DFT-r2SCAN predicts that a neutral V_Cu center in AuAgCuIn3 (C2/m, #12) (supercell size: 36 atoms) has an average displacement of first-nearest-neighbor atoms away from the defect site of -0.067 Å and a maximum host-atom displacement of 0.205 Å. DFT-r2SCAN gives a neutral Ag vacancy (site 1 of 2) in CrAg3S4 (I-42m) (32-atom cell) an average displacement of first-nearest-neighbor atoms away from the defect site of -0.001 Å and a maximum host-atom displacement of 0.062 Å. DFT-r2SCAN gives a neutral V_Se center in AgGa2Se4 (P-42m, #111) (supercell size: 28 atoms) an average displacement of first-nearest-neighbor atoms away from the defect site of 0.599 Å and a maximum host-atom displacement of 0.718 Å. r²SCAN+rVV10 gives a neutral Mo-on-Te antisite (site 2 of 6) in WMo3S2Te6 (Cm) (24-atom cell) an average displacement of first-nearest-neighbor atoms away from the defect site of -0.206 Å and a maximum host-atom displacement of 0.290 Å. DFT-r2SCAN gives a neutral v_N center in Ta2NbV3N6 (P-6, #174) (supercell size: 36 atoms) an average displacement of first-nearest-neighbor atoms away from the defect site of -0.003 Å and a maximum host-atom displacement of 0.066 Å. DFT-r2SCAN gives a neutral V_In center (site 2 of 4) in In4Ga3P6As (Imm2, #44) (supercell size: 28 atoms) an average displacement of first-nearest-neighbor atoms away from the defect site of -0.139 Å and a maximum host-atom displacement of 0.142 Å. DFT-r2SCAN gives a neutral V_Rh center in RhPt2 (I4/mmm, #139) (supercell size: 27 atoms) an average displacement of first-nearest-neighbor atoms away from the defect site of -0.060 Å and a maximum host-atom displacement of 0.077 Å. DFT-r2SCAN predicts that a neutral V_Bi center in Ti5InBi2 (C2/c, #15) (supercell size: 32 atoms) has an average displacement of first-nearest-neighbor atoms away from the defect site of -0.391 Å and a maximum host-atom displacement of 2.361 Å.